According to LDA, ZrNbRu2 in No. 123 has a density of states within about 0.4 eV of the Fermi energy of 1.010 states/eV per atom. At the r2SCAN level, Zn_Al in CuInAl in No. 46 (doped with 25% zinc) shows a density of states within about 0.4 eV of the Fermi energy of 0.308 states/eV per atom. At the HSE06 level, H_i^0 in PdAu3 in No. 25 (calculated in a cell of 32 atoms) shows a density of states within about 0.4 eV of the Fermi energy of 0.243 states/eV per atom. At the r²SCAN+SOC level, As substituting for P in Sc6P2Te3S in P-1 (1 in 6) shows a density of states within about 0.4 eV of the Fermi energy of 0.453 states/eV per atom.